Calculated properties

the reaction CCHCHCHC* → CHCHC* + CHC* on Ir(100) by r2SCAN+rVV10//rev-vdW-DF2 (remark: not checked against measurements) → ΔE_rxn (species adsorbed separately) -0.09 eV
the reaction CH3* → CH2* + H* on Rh(211) precovered with 7.5 CH3 per nm², 1.07 nm² cell by optB88-vdW//rev-vdW-DF2 (remark: the same calculation in rev-vdW-DF2 missed its lab check on clean surfaces' barriers; the layer rearranges into a higher form than its reference, and a lower one may exist) → energy barrier for the surface reaction from the adsorbed initial state 0.48 eV, TS energy shift, covered minus clean surface, gas-referenced 1.17 eV
wurtzite AlN (P63mc), Ga on Al's site next to interstitial N, charge +2, spin 1/2, about C1 symmetry, nucleus: N with 4 Al at 1.85 to 1.91 Å, 2.85 Å from the atom with the most spin by r2SCAN on HSE06 geometries → ¹⁴N NQCC 0.30 MHz, N↑ − N↓ in the atom's Voronoi cell 0.028 electrons
atomic N adsorbed on GaN(0001), with three Cl for every four top Ga atoms, coverage 0.95 per nm² by r2SCAN+rVV10 (remark: not checked against measurements; the slab has an unscreened polarization field; at best metastable, as a reacted form is lower in r2SCAN+rVV10; a bond of the surface opens) → adsorption energy, defined as E(adsorbate/surface) − E(surface) − E(free adsorbate) -1.71 eV, energy of adsorption from half an isolated N2 molecule 3.08 eV
α-cristobalite SiO2(101) surface with 4.9 single silanol groups per nm², band of the symmetric C-H stretch of CH3 bonded to O (3 modes per cell) at the reacting site after the step O-H* + Si(nPr)(OMe)3 → O-Si(OMe)3* + C3H8, 1.6 nm² cell by GGA-PBEsol (remark: not checked against measurements; the product may have lower forms) → per-cell infrared absorption intensity for light polarized normal to the surface 39 km/mol
an N dangling bond (backed by two Si) near the interface of Si3N4 on GaN(1-100), 3.1 Å into the amorphous Si3N4 from interface 1, total charge 0, reaction: N• + H2 → N-H + H by RPBE (remark: one path at one site in one model; not checked against measurements) → forward barrier height 0.28 eV, reverse activation energy 0.83 eV, total-energy change from initial to final state -0.55 eV
bare (001) surface of C54-TiSi2, C atom (bonded to 3 H and C; one of 4 alike) of intact adsorbed Hf(NEtMe)4, coverage 0.64 per nm² by r2SCAN ΔSCF on r2SCAN+rVV10 geometries (remark: not checked against measurements; the thin slab distorts; the surface is metastable, as it has a lower form; the hole is probably overscreened in this small cell) → core-level C 1s binding-energy shift (relative to C bonded to 3 H and C in gaseous Hf(NEtMe)4, after adding the adsorbate-free surface's work function) -0.79 eV, final-state (screening) part of the C 1s shift (relative to C bonded to 3 H and C in gaseous Hf(NEtMe)4, after adding the adsorbate-free surface's work function) -1.61 eV
otherwise H-terminated Si(001)-(2×1), reaction Si3H8(g) → Si3H7* + H* (dissociative adsorption) at neighbouring atoms of two dimers in one row (bare Si and bare Si), 2.36 nm² cell by HSE06-D3(BJ)//r2SCAN+rVV10 (remark: not checked against measurements) → adsorption energy prior to reaction, negative for binding -0.89 eV, reaction energy from separated reactants to product -2.90 eV
cubic diamond (C), C_i-Mg_C pair, charge -1, spin 1/2, about Cs symmetry, nucleus: C with 4 C at 1.46 to 1.59 Å, 2.22 Å from the atom with the most spin, mean of 2 alike by r2SCAN on HSE06 geometries → N↑ − N↓ in the atom's Voronoi cell 0.044 electrons
zircon-type HfO4Si, P_Si-N_O pair, charge 0, Cs symmetry, atom: the defect's P, with 1 N and 3 O as neighbours by r²SCAN → Einstein wavenumber ν̃_E in the stiffest direction with the remaining atoms held fixed 788 cm^-1, Einstein wavenumber along the intermediate principal axis (all other atoms fixed) 683 cm^-1, Einstein wavenumber along the softest principal axis (all other atoms fixed) 631 cm^-1
bare (0001) β-Si3N4, C atom (in C2H8NSi; bonded to 3 H and N; one of 2 alike) of reacted SiH3(NMe2) (split into C2H8NSi (on N and Si) and H (on Si)), coverage 0.67 per nm² by r2SCAN ΔSCF on r2SCAN+rVV10 geometries (remark: its lab check passed, but had no case like this; the surface is metastable, as it has a lower form; other products may be lower) → C 1s BE (vs. E_vac of the adsorbate-free surface, one-point calibration to experiment) 291.81 eV
monoclinic HfO2, Cu_i-N_O pair, charge -1, spin 1/2, on the O site with 4 Hf at a mean 2.20 Å, about C1 symmetry, nucleus: Hf with 7 O at 2.09 to 2.24 Å and 1 Cu at 2.72 Å, 2.72 Å from the atom with the most spin by HSE (remark: this charge is never the stable one) → N↑ − N↓ in the atom's Voronoi cell 0.107 electrons, atomic s spin population ρs (PAW sphere) 0.001 electrons, spin-up minus spin-down p occupation in the atom's PAW sphere 0.002 electrons, d contribution to the site's PAW-sphere spin magnetisation 0.092 electrons
adjacent Hf-on-Mo and O-on-S substitution pair in suspended monolayer 2H-MoS2 by HSE (remark: not checked against measurements) → formation energy when neutral (from hcp Hf, O2 gas, bcc Mo and α-S) -1.66 eV
alpha-Al2O3, Ir_Al, charge +1, spin 1/2, about C3 symmetry, nucleus: O with 4 Al at 1.85 to 1.97 Å, 4.38 Å from the atom with the most spin, mean of 3 alike by r2SCAN on HSE06 geometries (remark: in a test radical the isotropic part was over 25% off the all-electron value) → ¹⁷O A_iso -1.82 MHz, ¹⁷O anisotropic HFCC A_aniso (A∥ = A_iso + 2A_aniso) -0.69 MHz
corundum-type Ga2O3, Mg_i, charge +2 by HSE → minimum principal value of the onsite force-constant tensor Φii of the magnesium atom 14.1 eV/Å², on-site force constant of Mg along the intermediate principal axis 14.1 eV/Å², Mg self-force constant along the stiffest principal axis 28.1 eV/Å²
gaseous SbCl2(NEtMe), name: dichloro(ethylmethylamido)antimony by G0W0@ωB97X-D3(BJ)//ωB97X-D3(BJ) (remark: not checked against measurements) → binding energy of the occupied level numbered 2 from the HOMO, degenerate sets counted once 10.2 eV, binding energy of the occupied level numbered 3 from the HOMO, degenerate sets counted once 11.2 eV, binding energy of the occupied level numbered 4 from the HOMO, degenerate sets counted once 11.6 eV, binding energy of the occupied level numbered 5 from the HOMO, degenerate sets counted once 12.3 eV, binding energy of the occupied level numbered 6 from the HOMO, degenerate sets counted once 12.7 eV, binding energy of the occupied level numbered 7 from the HOMO, degenerate sets counted once 13.0 eV
initially bare Al(110), then modified (added Cl: 4.4 per nm²), recoil ejection of AlCl from the surface, kick along the outward normal to the group fragment of 1 Al and 1 Cl as a whole with ligands that it shared with its neighbours, which has 7 Al-Al, 1 Al-Cl and 1 Cl-Al bonds to the surface and whose Al lies 2.12 Å below the highest atom, 0.90 nm² cell at 0 K, one trajectory after a recoil of 3.208 eV by r2SCAN molecular dynamics → greatest force pulling the fragment of 1 Al and 1 Cl back 2.42 eV/Å, rise of the fragment of 1 Al and 1 Cl at the greatest force 0.60 Å, angle of its flight from the normal (as the fragment of 1 Al and 1 Cl comes clear) 15 degrees, kinetic energy of its lateral motion (as the fragment of 1 Al and 1 Cl comes clear) 0.01 eV, kinetic energy of its rotation and vibration (as the fragment of 1 Al and 1 Cl comes clear) 0.13 eV, kinetic energy of the slab (as the fragment of 1 Al and 1 Cl comes clear) 0.40 eV
bare monoclinic-phase ZrO2 (-111) substrate, C atom (bonded to 3 H and C) of intact adsorbed EtCOOH, coverage 0.75 per nm² by PBEsol ΔSCF on r2SCAN+rVV10 geometries (remark: its lab check passed, but had no case like this; at best metastable, as a reacted form is lower; a bond of the surface opens) → C 1s BE (vs. E_vac of the adsorbate-free surface, one-point calibration to experiment) 289.76 eV
Pca2₁ Hf0.5Zr0.5O2 with Si on 3.12% and Ce on 3.12% of the cation sites, stress-free, one quasi-random Hf15Zr15SiCeO64 cell, uniform polarization reversal through the tetragonal structure by r2SCAN+rVV10 (remark: not checked against measurements; the tetragonal structure is distorted) → polarization reversal barrier 34.5 meV per formula unit, energy of the switched state relative to the initial state, with the dopant sites unchanged -3.0 meV per formula unit, half the switched polarization along c 48.6 μC cm⁻²
exchange reaction InH2Cl(g) + SiH4(g) → InH3(g) + SiH3Cl(g) by transition-state theory with Eckart tunneling on CCSD(T)//ωB97X-D3(BJ) (remark: not checked against measurements; its basis overbinds saddles with such heavy atoms, so the barrier is probably too low) → log10 of the high-pressure-limit rate constant (cm³ molecule⁻¹ s⁻¹) at 100 °C -24.2, log10 of the high-pressure-limit rate constant (cm³ molecule⁻¹ s⁻¹) at 200 °C -21.7, log10 of the high-pressure-limit rate constant (cm³ molecule⁻¹ s⁻¹) at 300 °C -20.1, log10 of the high-pressure-limit rate constant (cm³ molecule⁻¹ s⁻¹) at 400 °C -18.9
Bi/Sc co-doped CaTiO3 perovskite (2 Bi replacing Ca and 2 Sc replacing Ti per 8 f.u.), one quasi-random cell, stress-free, space group P1, pseudocubic axes a ≤ b ≤ c, single domain at 0 K and fixed strain by LDA (remark: the same calculation in r2SCAN+rVV10 missed its lab check; the perovskite cell's tilts and polarity may come from its cation order; seems to include a switch that may be irreversible; the cell is polar, so this may be a frozen ferroelectric's response; r2SCAN+rVV10 overestimates undoped CaTiO3's permittivity) → dielectric constant along b between fields of ±1 MV/cm 176, induced dipole moment per unit volume along b at 1 MV/cm (dielectrically stiffer sense) 13.55 μC cm⁻², energy storage density at 1 MV/cm along b, in the stiffer direction 6.19 J/cm³, induced dipole moment per unit volume at 1 MV/cm along the dielectrically softer sense of b 17.47 μC cm⁻², energy stored per unit volume in a 1 MV/cm field along the softer of the ±b directions 8.96 J/cm³
MoN (Pnma), Na migration by the vacancy mechanism, on Mo's site, paired with a vacancy of Mo, axes b < c < a, rich limits set by the pure elements or spontaneous vacancies, ignoring other compounds by PBEsol on r2SCAN geometries (remark: the same calculation in r2SCAN missed its lab check; the perfect host can distort, which makes this less sure; a structure wasn't relaxed in its final electronic state; diffusion in real samples may be far faster) → activation energy for diffusion including vacancy formation in the molybdenum-rich limit 3.92 eV, activation energy for diffusion including vacancy formation in the nitrogen-rich limit 2.85 eV
NbSi2 (P6222), vacancy-assisted Pd migration, on Si's site, paired with a vacancy of Si, rich limits set by the pure elements or spontaneous vacancies, ignoring other compounds by RPBE on r2SCAN geometries (remark: the same calculation in r2SCAN missed its lab check; diffusion in real samples may be far faster) → activation energy for diffusion including vacancy formation in the niobium-rich limit 2.09 eV, activation energy for diffusion including vacancy formation in the silicon-rich limit 2.88 eV
V_O filled by one H in amorphous In-Si-O, In:Si = 5:1, charge +1, with H bonded to In at 1.84 Å, In at 2.23 Å, and 2.65 Å from the nearest O by r²SCAN (remark: a learned potential made the glass; this method's wavenumbers just missed their lab check) → highest H vibrational frequency in the harmonic approximation 1341 cm^-1, net Bader charge of H -0.46 e
reaction H2* → 2 H* on Si-terminated TaSi2(10-12) precovered with 15.7 H per nm², 1.53 nm² cell by RPBE//rev-vdW-DF2 (remark: the layer has a lower arrangement that the search missed; the surface itself rearranges; counts from the reactant's rearranged layer; the search may have missed a lower arrangement of the layer; DFT didn't follow the whole path; the clean surface's value is doubtful) → TS energy shift, covered minus clean surface, gas-referenced 0.48 eV
amorphous indium gallium zinc oxide with an atomic ratio of In:Ga:Zn = 4:2:3, O atom (bonded to 4 In; 2.61 Å from the defect) at an O vacancy holding one H (charge -1; as H on metal; the missing O was bonded to 2 In and 1 Ga; nearest metals In at 1.8 Å, In at 1.8 Å, Ga at 2.1 Å, In at 3.1 Å and Ga at 3.2 Å) by r²SCAN (remark: such values missed their lab check; a learned potential made the glass; it may ionize in a larger cell; metals trap two of the electrons, and in HSE06 such forms are almost never as stable as charge +1) → ¹⁷O C_Q 1.93 MHz, asymmetry ηQ of the quadrupole coupling tensor 0.48
Σ3 (111)[1-10] symmetric tilt CSL boundary in CsCl-type RuAl with Al substituted by Ag, one solute atom per 0.62 nm² by RPBE (remark: not checked against measurements; the fracture surfaces are metastable) → Rice-Wang change in cleavage work per impurity atom (negative when embrittling), impurity at its minimum-energy site on either cleaved surface -1.06 eV
zincblende GaP (F-43m), V_P-N_P pair, charge +1, C1 symmetry, local vibrational mode: the highest of 3, mainly a stretch of Ga-N by r²SCAN → ω_harm 548 cm^-1, ω_harm (64-site cell, 1 k-point) 561 cm^-1, harmonic LVM frequency (defect nitrogen as ¹⁵N instead of ¹⁴N) 531 cm^-1
AlI2 adsorbed on Al/Cu-terminated θ-CuAl2(101) by rev-vdW-DF2 → net adsorbate charge (Bader partitioning of the electron density) 0.04 e, work function shift on adsorption at 1 adsorbate per 1.41 nm² 0.24 eV, highest-frequency harmonic mode of the adsorbate 369 cm^-1
free-standing (010) slab of polar orthorhombic (Pca21) ZrO2 with 6 cation layers, polar axis c, 2×1 cell, bare, doped with 2 Y for Zr and 1 O vacancy per 54 Å² cell, dopants in the second cation layer by r2SCAN+rVV10 (remark: not checked against measurements; the doped film is only metastable; the k-mesh can miss a band edge) → ionization potential (IP) at the face nearest the dopants 7.99 eV, E_vac − E_VBM at the far surface 7.67 eV, electron affinity of the surface near the dopants 4.30 eV, electron affinity of the far surface 3.99 eV, calculated band-gap energy (counting any surface states) 3.68 eV
non-crystalline In-Zn oxide of metal composition In:Zn = 2:1, O atom (of a hydroxyl; neighbours Zn at 2.05 Å (which has 4 O), In at 2.21 Å (5 O), In at 2.26 Å (4 O); H at 0.975 Å; 0.97 Å from the defect) at interstitial H (charge -1; as a hydroxyl; nearest metals Zn at 2.5 Å, Zn at 2.6 Å, Zn at 2.6 Å, In at 2.7 Å and In at 2.8 Å) by HSE06 on r2SCAN geometries (remark: such values missed their lab check; a learned potential made the glass; it may ionize in a larger cell; metals trap two of the electrons, and in HSE06 such forms are almost never as stable as charge +1) → ¹⁷O C_Q -6.45 MHz, asymmetry ηQ of the quadrupole coupling tensor 0.62
AlI2* + CuI* → AlI3* + Cu* on Al/Cu-terminated η2-CuAl(001) (b < c < a setting) by harmonic transition-state theory on rev-vdW-DF2 (remark: this method missed its lab check on barriers; a lower path, on which other bonds change too, may exist) → log10(kf/s⁻¹) at 200 °C, per site at unit coverages 3.5, log10(kf/s⁻¹) at 300 °C, per site at unit coverages 5.1, log10(kf/s⁻¹) at 400 °C, per site at unit coverages 6.2, base-10 logarithm of the per-site reverse rate constant in s⁻¹ at 300 °C and unit coverages 8.6